Formula & System & Theory & Remark & Average bond length for the stretching mode [Å] \\
\hline
(101) surface of α-cristobalite SiO2 with 4.9 Q³ silanols/nm² & band of the antisymmetric O-C stretch of CH bonded to two O (mixed with the bend of CH bonded to two O; one mode per cell) at the reacting site after the step O-Ru(C5H5)* + HCOOH → O-Ru(O2CH)* + CpH (earlier: RuCp2 binds at O-H and loses Cp as CpH), 1.6 nm² cell & rev-vdW-DF2 & the product may have lower forms & 1.276 \\